[MACE-MPA-0 (machine-learned potential)] CaRhIn (Pnma): shear modulus (Hill average) = 24.16 GPa, Young's modulus (Hill average) = 64.41 GPa, Poisson's ratio (Hill average) = 0.333, longitudinal speed of sound in a polycrystal = 3.896 km/s, transverse speed of sound in a polycrystal = 1.949 km/s, elastic Debye temperature = 230.8 K